First-principles data

Task: estimate the r2SCAN with a full core hole result for an O atom (neighbours In at 2.05 Å (which has 6 O), In at 2.13 Å (6 O), In at 2.14 Å (6 O)) in amorphous In2O3 (defect-free, quenched sample 6, 1 eV broadening, energy scale calibrated to ZnO's measured peak) (remark: not checked against measurements; a learned potential made the glass).
Answer: oxygen K-edge photoabsorption cross section at peak 1 of 2 0.85 Mb and X-ray absorption cross-section σ at the 2nd of 2 O K-edge peaks 0.92 Mb

Q: What does r2SCAN with a full core hole give for an O atom (neighbours Zn at 1.97 Å (which has 4 O), In at 2.05 Å (6 O), In at 2.15 Å (5 O), Zn at 2.30 Å (5 O)) in a-In-Zn-O (cation ratio In:Zn = 2:1) (defect-free, quenched sample 1, 1 eV broadening, energy scale calibrated to ZnO's measured peak) (remark: not checked against measurements; a learned potential made the glass)?
A: The oxygen K-edge photoabsorption cross section at peak 1 of 3 is 0.91 Mb, the X-ray absorption cross-section σ at the 2nd of 3 O K-edge peaks is 0.77 Mb and the O K-edge absorption cross section at the 3rd of 3 peaks is 0.83 Mb.

Task: estimate the r2SCAN with half a core hole result for an O atom (neighbours Ga at 1.80 Å (which has 4 O), Ga at 1.85 Å (4 O), Zn at 2.00 Å (4 O); 3.36 Å from the defect) at an O vacancy (charge +2; the missing O was bonded to 2 Ga and 1 Zn; nearest metals Zn at 2.6 Å, Ga at 2.9 Å, Ga at 3.0 Å, Ga at 3.1 Å and Ga at 3.2 Å) in a-Ga-Zn-O (cation ratio Ga:Zn = 2:1) (1 eV broadening, energy scale calibrated to ZnO's measured peak) (remark: not checked against measurements; a learned potential made the glass).
Answer: oxygen K-edge photoabsorption cross section at peak 1 of 2 1.19 Mb and X-ray absorption cross-section σ at the 2nd of 2 O K-edge peaks 0.89 Mb

Task: estimate the LAK with a full core hole on r2SCAN geometries result for an O atom (of a hydroxyl; neighbours Zn at 2.05 Å (which has 4 O), In at 2.22 Å (5 O), In at 2.25 Å (6 O); H at 0.966 Å; 0.97 Å from the defect) at interstitial H (charge +1; as a hydroxyl; nearest metals Zn at 2.5 Å, In at 2.8 Å, In at 2.8 Å, Ga at 3.0 Å and In at 3.1 Å) in amorphous InGaZnO4 generated with a cooling rate of 270 K/ps (1 eV broadening, energy scale calibrated to ZnO's measured peak) (remark: not checked against measurements; a learned potential made the glass).
Answer: oxygen K-edge photoabsorption cross section at peak 1 of 4 1.27 Mb, X-ray absorption cross-section σ at the 2nd of 4 O K-edge peaks 1.15 Mb, O K-edge absorption cross section at the 3rd of 4 peaks 0.62 Mb and cross section at the 4th of 4 maxima in the O K-edge XANES 0.46 Mb